DFT results

r²SCAN+U run on ZnMn3O7 (space group R-3) finished: formation energy = -1.82 eV per atom
r2SCAN run on trigonal gallium aluminum oxide Ga2Al4O9 (space group P-3c1), neutral O monovacancy (V(O)), Wyckoff position 12g (0.03, 0.37, 0.92), O-rich limit finished: unrelaxed formation energy = 6.86 eV, change of net moment = 0.0 μB